Calculated properties

Q: What does PBEsol on rescaled r2SCAN geometries give for Br at an interstitial site (Br(i)) in hexagonal tantalum(III) nitride (TaN) (space group #189) (Br pushes one N aside and takes its lattice position, Br2 atmosphere at 1 bar, barring compound formation) (remark: not checked against measurements; the small cell strains the interstitial, raising its energy)?
A: The log10 of the solubility in Br atoms per host atom (100 °C) is -122.5, the log10 of the solubility in Br atoms per host atom (400 °C) is -70.3 and the log10 of the solubility in Br atoms per host atom (800 °C) is -46.0.

Q: What does r2SCAN give for Br at an interstitial site (Br(i)) in cubic IrAl (space group #221) (p(Br2) = 1 bar, compound formation neglected) (remark: not checked against measurements; the real crystal is probably full of vacancies, unlike this ideal one; the small cell strains the interstitial, raising its energy)?
A: The log10 of the solubility in Br atoms per host atom (100 °C) is -154.8, the log10 of the solubility in Br atoms per host atom (400 °C) is -87.7 and the log10 of the solubility in Br atoms per host atom (800 °C) is -56.5.

Task: estimate the PBEsol on rescaled r2SCAN geometries result for Br at an interstitial site (Br(i)) in cubic copper (Cu) (space group #225) (p(Br2) = 1 bar, compound formation neglected) (remark: not checked against measurements; the small cell strains the interstitial, raising its energy).
Answer: log10 of the solubility in Br atoms per host atom (100 °C) -76.8, log10 of the solubility in Br atoms per host atom (400 °C) -44.0 and log10 of the solubility in Br atoms per host atom (800 °C) -28.7

Q: What does r2SCAN give for vacancy-trapped bromine in cubic elemental tantalum (Ta) (space group #229) (vacancies in thermal equilibrium, Br2 partial pressure of 1 bar, neglecting compound formation) (remark: not checked against measurements)?
A: The log10 of the solubility in Br atoms per host atom (100 °C) is -30.7, the log10 of the solubility in Br atoms per host atom (400 °C) is -18.3 and the log10 of the solubility in Br atoms per host atom (800 °C) is -12.5.